Calculated properties

Within transition-state theory on rev-vdW-DF2//r2SCAN+rVV10 (no better than guessing on published processes), the initial uptake of tricarbonyl(1,3-cyclohexadiene)ruthenium with no inhibitor on bare Co(0001) as against amorphous SiO$_2$ with 4.1 × 10¹⁴ OH/cm² (precursor at 10 Pa) (remark: this method missed its lab check on sticking probabilities; first steps on ideal surfaces, not a film's selectivity; one patch of a glass that a learned potential made; the limits are for a further step that takes 1 s or no time; the slab has a lower form; this approach missed its lab check on selectivity; uptake on Co(0001) may be too high; uptake on SiO2 may be too low) is found to have a lower limit of log_10[R$_{uptake}$(Co(0001))/R$_{uptake}$(SiO$_2$)] at 150 °C of 5.1, a lower limit of log_10[R$_{uptake}$(Co(0001))/R$_{uptake}$(SiO$_2$)] at 250 °C of 5.2, a lower limit of log_10[R$_{uptake}$(Co(0001))/R$_{uptake}$(SiO$_2$)] at 350 °C of 5.3, an upper limit of log10 of the uptake rate on Co(0001) over that on SiO$_2$ at 150 °C of 14.5, an upper limit of log10 of the uptake rate on Co(0001) over that on SiO$_2$ at 250 °C of 14.6 and an upper limit of log10 of the uptake rate on Co(0001) over that on SiO$_2$ at 350 °C of 12.9.